Compound & System & Theory & Remark & Intensity-weighted mean harmonic frequency [cm^-1] \\
\hline
α-cristobalite SiO2(101) with 4.9 single silanols per nm² & band of the antisymmetric deformation of CH3 bonded to Hf (2 modes per cell) at the reacting site after the step O-H* + HfCp2Me2 → O-Hf(C5H5)2Me* + CH4, 1.6 nm² cell & PBEsol & such values missed their lab check in r2SCAN+rVV10; the product may have lower forms & 1384 \\